{"compound": "InGaZnO₄ (amorphous, quench rate = 3 K/ps)", "system": "O atom (bonded to 1 In and 2 Ga; 3.27 Å from the defect) at interstitial H (charge +1; as a hydroxyl; nearest metals Zn at 2.3 Å, In at 2.7 Å, In at 2.7 Å, In at 2.8 Å and Zn at 3.0 Å)", "method": "HSE06 on r2SCAN geometries", "remark": "such values missed their lab check; a learned potential made the glass", "¹⁷O quadrupole coupling C_Q (eQV_zz/h) [MHz]": 5.08}